Simulation summary

HSE gives the point defect C_{O} in ferroelectric orthorhombic hafnium oxide (charge -1, spin 1/2, on the O site with 4 Hf at a mean 2.18 Å, about C1 symmetry, nucleus: Hf with 6 O at 2.05 to 2.26 Å and 1 C at 2.13 Å, 2.13 Å from the atom with the most spin) (remark: the electron may be partly the host's own; the isotropic part lacks core polarization) a Hf-177 isotropic HFCC of 6.74 MHz and a ¹⁷⁷Hf dipolar HFC A_dip (A∥ = A_iso + 2A_dip) of 2.71 MHz.
HSE predicts that the polar Pca2₁ phase of ZrO₂ with 18.8 cat.% Sn (at zero stress, single quasirandom Zr₂₆Sn₆O₆₄ supercell without domain walls, tensor axes: 1 long axis, 3 along P (P = 0 in fluorite)) (remark: not checked against measurements) has a piezoelectric stress constant e33 of -2.52 C/m², a piezoelectric stress constant e31 of -4.31 C/m², a piezoelectric stress constant e32 of -2.42 C/m², a piezoelectric stress constant e15 of -0.70 C/m² and a piezoelectric stress constant e24 of 0.36 C/m².
ωB97X-D3(BJ) gives gaseous AuH⁻ (doublet, anion of: gold monohydride) a q_Hirshfeld(Au) of -0.76 e, a q_Hirshfeld(H) of -0.24 e, a Hirshfeld atomic spin population of gold of 0.83 and a Hirshfeld atomic spin population of hydrogen of 0.17.
DD-PBE0 on HSE06 geometries predicts that C on Si's site next to Ge on Si's site in alpha-quartz SiO2 (space group P3221) (charge +1, spin 1/2, about C1 symmetry, nucleus: Si with 4 O at 1.61 Å, 4.12 Å from the atom with the most spin) has a Voronoi atomic spin population ρ of 0.000 electrons.
a collision-limit estimate on CCSD(T)//PBE0-D3(BJ) predicts that the gas-phase reaction Ti(NMe2)3(StBu) → Ti(NMe2)3 + StBu (remark: not checked against measurements) has a log10(k∞,max/s⁻¹) at 200 °C of -18.8, a log10(k∞,max/s⁻¹) at 300 °C of -12.0 and a log10(k∞,max/s⁻¹) at 400 °C of -7.3.
r2SCAN on HSE06 geometries predicts that the Sn_{Si}-Siᵢ associate in silicon (Si) (charge +1, spin 1/2, about Cs symmetry, nucleus: Si with 3 Si at 2.33 to 2.34 Å and 1 Sn at 2.53 Å, 4.7 Å from the atom with the most spin) (remark: this charge is never the stable one) has a Voronoi atomic spin population ρ of 0.019 electrons.
HISS predicts that Pt on Ga's site in wurtzite GaN (space group P63mc) (net spin 3 μB at charge 0 and 2 μB at charge -1) (remark: the carrier changes its orbital on the way; such barriers missed their lab check, and real ones can be far lower) has a non-radiative electron-capture barrier by Marcus theory, starting from charge state 0 of 0.23 eV, a classical hole capture barrier at charge -1 from the configuration coordinate diagram of 2.05 eV and an Eb (Marcus), hole capture, q = -1 of 1.89 eV.
r²SCAN predicts that Cuᵢ diffusion in cubic niobium (Nb) (space group No. 229) (remark: not checked against measurements) has a highest saddle-point energy along the Cu diffusion path relative to bulk Cu of 2.76 eV.
r2SCAN+rVV10 gives the reaction aniline → C6H7N(H)* (in which the surface's O-H bond parts, with what it took from the surface in brackets) on amorphous MoO3 with 4.1 OH per nm² (a model of molybdenum's native oxide) (1.46 nm² cell) (remark: one patch of a glass that a learned potential made) a N-H distance of the bond formed in the reaction, in the product geometry of 1.08 Å.
r²SCAN predicts that Ga on Si's site in 3C-SiC (space group F-43m) (in its lowest form at each charge) (remark: not checked against measurements) has a principal value of the isotropic elastic dipole tensor, P, for q = -1 and EF = E_VBM (positive = expansive) of 6.3 eV.
CCSD(T)//ωB97X-D3(BJ) predicts that the gas-phase DEA reaction TaCl(OH) + e⁻ → Ta(OH) + Cl⁻ (remark: not checked against measurements; a ground state's spin is unsure; spin-contaminated) has a minimum energy thermochemically required for the reaction at 0 K of 1.53 eV.
optB88-vdW//rev-vdW-DF2 gives the reaction MoO(NH)(OH)* → MoO(OH)N* + H* on Mo/N-terminated β-Mo2N(001) (remark: the same calculation in rev-vdW-DF2 missed its lab check) an activation energy from the adsorbed reactant of 0.95 eV.
PBEsol ΔSCF on r2SCAN geometries predicts that the C_{N}-Ti_{Si} associate in β-silicon nitride (charge -1, on the N site with 3 Si at 1.73 to 1.74 Å, atom: C with 2 Si at 1.75 Å and 1 Ti at 1.86 Å, part of the defect) (remark: such values missed their lab check) has a C 1s XPS chemical shift vs. C on the Si site (q = 0) of -8.42 eV.
LAK + Landauer transport predicts that C11b-WSi₂ (413) twin (remark: the same calculation in r2SCAN missed its lab check on pure metals' clean boundaries; sensitive to the cell, as the crystal has few channels) has a specific resistance of 30.4 fΩ m², a mean electron reflectance of 80.6 % and an area-normalised Landauer conductance, G/A of 0.02651 ×10¹⁵ S/m².
B3LYP-D4/C-PCM with 12 explicit outer waters gives [TaO(OH)₃(H₂O)₂] dissolved in water (geometry: octahedral, multiplicity: 1) a ⟨r(Ta–O_oxo)⟩ of 1.792 Å, an average Ta–OH bond length of 1.976 Å, a mean Ta–O(H2O) bond length of 2.311 Å, an average number of H-bonds donated to outer-shell waters of 6.5 and a ⟨nHB⟩ accepted from outer-shell waters of 5.
ωB97M-V//ωB97X-D3(BJ) gives OsO₂Cl₂⁻(g) → OsOCl₂(g) + O⁻(g) (remark: not checked against measurements) a ΔE of dissociation at 0 K of 5.95 eV.
optB88-vdW//rev-vdW-DF2 predicts that the reaction HCOOH* → HCO* + OH* on Ru(10-15) precovered with 0.6 cymene per nm² (1.69 nm² cell, cymene: p-cymene) (remark: the same calculation in rev-vdW-DF2 missed its lab check on clean surfaces' barriers; an adsorbed state may be short-lived; the search may have missed a lower arrangement of the layer) has an activation energy from the adsorbed reactant of 0.39 eV.
harmonic transition-state theory on RPBE//rev-vdW-DF2 predicts that the reaction MoH2Cp2* → MoH2(cyclo[CCHCHCHCH])(Cp)* + H* on Si-terminated Mo3Si(110) (remark: the reactant is unbound in this method, so this means little) has a log10 of the rate constant of the forward reaction in s⁻¹ at 200 °C of 11.1, a log10 of the rate constant of the forward reaction in s⁻¹ at 300 °C of 11.5 and a log10 of the rate constant of the forward reaction in s⁻¹ at 400 °C of 11.8.
r2SCAN-D4//PBE0-D3(BJ) predicts that the gas-phase reaction [GaF3]2 → 2 GaF3 has a reaction enthalpy for dissociation at 298 K of 175.0 kJ/mol.
r²SCAN predicts that the (30-32) twin boundary in WC-type WC has a minimum C-C distance of 1.49 Å, a closest C-W approach of 2.07 Å and a minimum W-W distance of 2.56 Å.
r2SCAN+rVV10 predicts that the reaction SiMe3(NMe2) → SiMe3* + NMe2* (dissociative adsorption) on W(110) with a half-monolayer (2×1) array of O adatoms in 3-fold hollow positions (surface cell area 1.13 nm²) (remark: not checked against measurements) has an adsorption energy prior to reaction, negative for binding of -0.86 eV, a reaction energy from separated reactants to product of -1.51 eV and an E(product, best site found) − E(separated reactants) of -1.95 eV.
HSE gives (Ca, Zr)-codoped w-Al₀.₇₅Sc₀.₂₅N with Ca on 4.17% and Zr on 4.17% of cation sites (0 GPa, Al₃₂Sc₁₂Zr₂Ca₂N₄₈ quasirandom supercell, single configuration, one polar domain) (remark: the same calculation in r2SCAN+rVV10 missed its lab check) a piezoelectric coefficient d33 of 18.2 pm/V, a piezoelectric coefficient d31 of -6.8 pm/V, a piezoelectric coefficient d15 of -3.0 pm/V and an effective piezoelectric coefficient d33,f of a clamped film along c of 10.36 pm/V.
detailed balance with unit sticking on optB88-vdW//rev-vdW-DF2 gives CH₃CH₂CH₃ on the Co/Si-terminated (100) surface of CoSi (remark: the same calculation in rev-vdW-DF2 missed its lab check on binding energies) a log10(kd/s⁻¹) for desorption at 200 °C of 9.7, a log10(kd/s⁻¹) for desorption at 300 °C of 10.6 and a log10(kd/s⁻¹) for desorption at 400 °C of 11.2.
transition-state theory on rev-vdW-DF2//r2SCAN+rVV10 predicts that RuO4 adsorbed on a full inhibitor layer of pyridine (bound by pyridine → C5H4N* + ½ H2; 4.7 per nm²), less one molecule per cell, on Cu (111), bare (1.48 nm² surface unit cell, gas-phase pressure of 10 Pa) (remark: not checked against measurements; with estimated vibrations) has a log10(equilibrium coverage) of the molecularly adsorbed species at 250 °C, as a fraction of sites and with reactions neglected of 0.0.